The reaction O-Ti(C5Me5)(OMe)2* + O3 → O-Ti(OMe)2(C5Me5O3)* (oxidant's insertion; following O-H* + Ti(C5Me5)(OMe)3 → O-Ti(C5Me5)(OMe)2* + MeOH; the grafted Ti is bonded to one O of the surface) on SiO2(101) surface (α-cristobalite) bearing 4.9 OH/nm² as single silanols (A = 1.63 nm² per surface cell) was studied in r²SCAN+rVV10 (remark: not checked against measurements; one determinant describes ozone poorly), where its activation energy with respect to the adsorbed reactant equals 0.34 eV, its E_TS − E(separated reactants) equals -0.09 eV and its activation energy for the back reaction equals 0.88 eV.